RbK2InCl6 [R3] by r2SCAN+rVV10 → density of states effective mass for electrons 0.77 m_e, NC (300 K) 1.7e+19 per cm³, energy separation between the two lowest conduction bands 2.07 eV, hole effective mass mh* 25 m_e, hole density-of-states effective mass 32 m_e, effective valence band density of states (300 K) 4.4e+21 per cm³
LaZnAs2 [P4/nmm, No. 129] by r2SCAN → unscreened free-carrier plasma energy ħω_p 3.76 eV, lowest of the three principal unscreened plasma energies 1.95 eV, energy of the lowest plasmon mode 14.29 eV, total solar absorptance of an opaque surface 52 %, fraction of daylight transmitted by a 10-nm-thick film 44 %, spectral width of the hyperbolic regime 0.00 eV
Ca2NiPt2 [Immm, No. 71] by r2SCAN → nearest-neighbour Ni–Pt distance 2.52 Å, nearest-neighbour Ca–Pt distance 2.96 Å
KOsTeO6 [P312, No. 149] by r2SCAN → nearest-neighbour Te–O distance 1.95 Å, nearest-neighbour Os–O distance 1.96 Å, nearest-neighbour K–O distance 2.74 Å